| crystal | symmetry | functional | remark | undoped Seebeck coefficient (600 K) [μV/K] | undoped Seebeck coefficient (900 K) [μV/K] |
|---|---|---|---|---|---|
| ordered AgGaTe$_{0.5}$Se$_{1.5}$ | C2 | r²SCAN+SOC | The undoped crystal's own electrons and holes change the coefficient by 10 μV/K or more up to 10¹⁸ per cm³ at 900 K, and the second set's often at heavier doping and lower temperature too. Those values hang on the gap, and on giving electrons and holes the same relaxation time. r2SCAN usually makes a gap too narrow. HSE06 gives these bands a gap of 1.29 eV | -478 | -341 |